DFT results

vdW-DF3-opt2 run on Sc4CP2 (Pbam) finished: near-Fermi-level density of states (DOS, window half-width ≈ 0.4 eV) = 0.649 states/eV per atom
PBEsol run on A15 PdV₃, Hf_Pd, 1 in 8 finished: near-Fermi-level density of states (DOS, window half-width ≈ 0.4 eV) = 1.255 states/eV per atom
PBEsol run on rock-salt HfN (Fm-3m), Al substituting for Hf, 1 in 16 finished: near-Fermi-level density of states (DOS, window half-width ≈ 0.4 eV) = 0.277 states/eV per atom
r2SCAN run on Ag₅La (F4̄3m), neutral Ag_La, 24-atom cell finished: near-Fermi-level density of states (DOS, window half-width ≈ 0.4 eV) = 0.426 states/eV per atom
HSE06 run on Ag₄Si (Cc), Al_Si, 1 in 6 finished: near-Fermi-level density of states (DOS, window half-width ≈ 0.4 eV) = 0.198 states/eV per atom
HSE06 run on GeSi4C4Sn (Cm), Bi substituting for Ge, 1 in 5 finished: near-Fermi-level density of states (DOS, window half-width ≈ 0.4 eV) = 0.095 states/eV per atom
HSE06 run on CoGa₂Sc₄Zn (R3̄m), Ag_Zn, 1 in 4 finished: near-Fermi-level density of states (DOS, window half-width ≈ 0.4 eV) = 0.370 states/eV per atom, spin polarisation of the electronic states near the Fermi level = -5.74 %, cell spin magnetic moment = 3.417 μB, largest atomic spin magnetic moment = 1.902 μB
HSE12 run on AlAsB₃N₃ (Pm), S_N (site 3 of 3), 1 in 12 finished: near-Fermi-level density of states (DOS, window half-width ≈ 0.4 eV) = 0.137 states/eV per atom
PBEsol run on CuNb₂Ti (P4mm), Mo_Ti, 1 in 8 finished: near-Fermi-level density of states (DOS, window half-width ≈ 0.4 eV) = 0.984 states/eV per atom
r2SCAN run on CrN₂Nb₂Ta (P4/nmm), Ni_Cr, 1 in 8 finished: near-Fermi-level density of states (DOS, window half-width ≈ 0.4 eV) = 0.550 states/eV per atom
PBEsol run on B₈FeMn₇ (Cm) finished: near-Fermi-level density of states (DOS, window half-width ≈ 0.4 eV) = 0.569 states/eV per atom, spin polarisation of the electronic states near the Fermi level = 8.21 %, largest atomic spin magnetic moment = 1.876 μB, MnB–FeB mixing energy (Pnma endmembers as reference) = -3.037 meV per atom
LDA (VWN) run on AgAlGaPd₆ (Fmm2) finished: near-Fermi-level density of states (DOS, window half-width ≈ 0.4 eV) = 0.382 states/eV per atom
r2SCAN run on MgYNi4 (F-43m), neutral Ni-on-Y antisite, 24-atom cell finished: near-Fermi-level density of states (DOS, window half-width ≈ 0.4 eV) = 0.981 states/eV per atom
r2SCAN run on CN₆Nb₄Ta₃ (I4mm) finished: near-Fermi-level density of states (DOS, window half-width ≈ 0.4 eV) = 0.404 states/eV per atom
BLYP run on Pb₃Ru₂Sn (Fmm2) finished: near-Fermi-level density of states (DOS, window half-width ≈ 0.4 eV) = 1.049 states/eV per atom, RuSn₂–RuPb₂ mixing energy (I4/mcm endmembers as reference) = 10.03 meV per atom
r2SCAN run on CaAu8Al4 (C2/m) finished: near-Fermi-level density of states (DOS, window half-width ≈ 0.4 eV) = 0.300 states/eV per atom